DFT results

Compound  Space group  System  Functional  Remark  Result  experiment
MnO₂SSr  P4/mmm  -  DFT (LDA)  not the ground state  formation energy -1.84 eV/atom  -
Ba₂Hf₃O₉Pb  P4/mmm  +1.5% equibiaxial strain in (110), other strain components zero  DFT-PBE  -  mean electron effective mass 0.91 m_e  -
Ga₂SSe  P6̄m2  ordered, space group P6̄m2, 33% unlike pairs  PBE+D3(BJ)  -  lattice constant a 3.695 Å; lattice constant c 15.65 Å; density 4.497 g/cm³; mean distance to the nearest neighbour 2.417 Å  -
IrSb3  Im-3  on the lattice of CoSb3  PET-OMAD-S (machine-learned potential)  -  bulk modulus 163 GPa  IrSb3 (skutterudite, Im-3): bulk modulus = 105 GPa (powder, 298 K, Birch fit below 10 GPa, B0' fixed at 6, high-pressure XRD)